Calculated properties

[r2SCAN meta-GGA] SrTiTeO6 [P312]: single-axis rms displacement u_rms (Sr, 298 K) = 0.090 angstrom, single-axis rms displacement u_rms (Ti, 298 K) = 0.079 angstrom, single-axis rms displacement u_rms (Te, 298 K) = 0.067 angstrom, single-axis rms displacement u_rms (O, 298 K) = 0.089 angstrom
[r2SCAN+rVV10] ZnHgSe2 [P-4m2, tetragonal]: single-axis rms displacement u_rms (Hg, 298 K) = 0.177 angstrom, single-axis rms displacement u_rms (Zn, 298 K) = 0.133 angstrom, single-axis rms displacement u_rms (Se, 298 K) = 0.124 angstrom
[r2SCAN meta-GGA] In3PO4 [P63]: single-axis rms displacement u_rms (In, 298 K) = 0.144 angstrom, single-axis rms displacement u_rms (P, 298 K) = 0.104 angstrom, single-axis rms displacement u_rms (O, 298 K) = 0.134 angstrom
[r2SCAN meta-GGA] ZrCr2O8 [Pmn2_1, orthorhombic]: single-axis rms displacement u_rms (Cr, 298 K) = 0.123 angstrom, single-axis rms displacement u_rms (Zr, 298 K) = 0.107 angstrom, single-axis rms displacement u_rms (O, 298 K) = 0.178 angstrom
[r2SCAN+rVV10] Cd4TeSe3 [R3m]: single-axis rms displacement u_rms (Cd, 298 K) = 0.159 angstrom, single-axis rms displacement u_rms (Te, 298 K) = 0.152 angstrom, single-axis rms displacement u_rms (Se, 298 K) = 0.136 angstrom
[r2SCAN+rVV10] InYBr6 [C2, monoclinic]: single-axis rms displacement u_rms (Y, 298 K) = 0.149 angstrom, single-axis rms displacement u_rms (In, 298 K) = 0.142 angstrom, single-axis rms displacement u_rms (Br, 298 K) = 0.162 angstrom
[r2SCAN meta-GGA] ZnGeAsP [R3m]: single-axis rms displacement u_rms (Zn, 298 K) = 0.106 angstrom, single-axis rms displacement u_rms (Ge, 298 K) = 0.091 angstrom, single-axis rms displacement u_rms (As, 298 K) = 0.089 angstrom, single-axis rms displacement u_rms (P, 298 K) = 0.094 angstrom
[r2SCAN+U] Ba2V3O9 [P21]: single-axis rms displacement u_rms (Ba, 298 K) = 0.106 angstrom, single-axis rms displacement u_rms (V, 298 K) = 0.082 angstrom, single-axis rms displacement u_rms (O, 298 K) = 0.117 angstrom
[r2SCAN+rVV10] MgSe [R3m]: single-axis rms displacement u_rms (Mg, 298 K) = 0.125 angstrom, single-axis rms displacement u_rms (Se, 298 K) = 0.117 angstrom
[r2SCAN+U] BaMo3B4O12 [C2, monoclinic]: single-axis rms displacement u_rms (Ba, 298 K) = 0.085 angstrom, single-axis rms displacement u_rms (Mo, 298 K) = 0.062 angstrom, single-axis rms displacement u_rms (B, 298 K) = 0.074 angstrom, single-axis rms displacement u_rms (O, 298 K) = 0.091 angstrom
[r2SCAN meta-GGA] BaAg2MnS4 [I222]: single-axis rms displacement u_rms (Ag, 298 K) = 0.161 angstrom, single-axis rms displacement u_rms (Ba, 298 K) = 0.121 angstrom, single-axis rms displacement u_rms (Mn, 298 K) = 0.137 angstrom, single-axis rms displacement u_rms (S, 298 K) = 0.131 angstrom
[r2SCAN meta-GGA] BeAg2GeSe4 [I-4, tetragonal]: single-axis rms displacement u_rms (Ag, 298 K) = 0.171 angstrom, single-axis rms displacement u_rms (Be, 298 K) = 0.118 angstrom, single-axis rms displacement u_rms (Ge, 298 K) = 0.100 angstrom, single-axis rms displacement u_rms (Se, 298 K) = 0.116 angstrom
[r2SCAN meta-GGA] B3AsO6 [C2, monoclinic]: single-axis rms displacement u_rms (B, 298 K) = 0.083 angstrom, single-axis rms displacement u_rms (As, 298 K) = 0.089 angstrom, single-axis rms displacement u_rms (O, 298 K) = 0.107 angstrom
[r2SCAN meta-GGA] CuAg2AsO4 [P1, triclinic]: single-axis rms displacement u_rms (Ag, 298 K) = 0.139 angstrom, single-axis rms displacement u_rms (Cu, 298 K) = 0.111 angstrom, single-axis rms displacement u_rms (As, 298 K) = 0.093 angstrom, single-axis rms displacement u_rms (O, 298 K) = 0.126 angstrom
[r2SCAN+rVV10] SiSeS [Ima2, orthorhombic]: single-axis rms displacement u_rms (Si, 298 K) = 0.130 angstrom, single-axis rms displacement u_rms (Se, 298 K) = 0.152 angstrom, single-axis rms displacement u_rms (S, 298 K) = 0.145 angstrom
[r2SCAN meta-GGA] β-lithium orthophosphate [Pmn2_1, orthorhombic]: single-axis rms displacement u_rms (Li, 298 K) = 0.103 angstrom, single-axis rms displacement u_rms (P, 298 K) = 0.068 angstrom, single-axis rms displacement u_rms (O, 298 K) = 0.086 angstrom
[r2SCAN meta-GGA] Mn2P2S7 [C2]: single-axis rms displacement u_rms (Mn, 298 K) = 0.135 angstrom, single-axis rms displacement u_rms (P, 298 K) = 0.109 angstrom, single-axis rms displacement u_rms (S, 298 K) = 0.132 angstrom
[r2SCAN+rVV10] Cd5TeS4 [R3m, rhombohedral]: single-axis rms displacement u_rms (Cd, 298 K) = 0.148 angstrom, single-axis rms displacement u_rms (Te, 298 K) = 0.156 angstrom, single-axis rms displacement u_rms (S, 298 K) = 0.127 angstrom
[r2SCAN meta-GGA] IrBiO4 [C2/c, monoclinic]: single-axis rms displacement u_rms (Bi, 298 K) = 0.081 angstrom, single-axis rms displacement u_rms (Ir, 298 K) = 0.053 angstrom, single-axis rms displacement u_rms (O, 298 K) = 0.083 angstrom
[r2SCAN meta-GGA] AgGeF6 [P-1, triclinic]: single-axis rms displacement u_rms (Ag, 298 K) = 0.112 angstrom, single-axis rms displacement u_rms (Ge, 298 K) = 0.102 angstrom, single-axis rms displacement u_rms (F, 298 K) = 0.138 angstrom
[r2SCAN+rVV10] Sr2GeSe2S2 [Ama2, orthorhombic]: single-axis rms displacement u_rms (Sr, 298 K) = 0.119 angstrom, single-axis rms displacement u_rms (Ge, 298 K) = 0.095 angstrom, single-axis rms displacement u_rms (Se, 298 K) = 0.112 angstrom, single-axis rms displacement u_rms (S, 298 K) = 0.106 angstrom
[r2SCAN+U+rVV10] PtMn3O8 [R-3m, rhombohedral]: single-axis rms displacement u_rms (Mn, 298 K) = 0.068 angstrom, single-axis rms displacement u_rms (Pt, 298 K) = 0.062 angstrom, single-axis rms displacement u_rms (O, 298 K) = 0.076 angstrom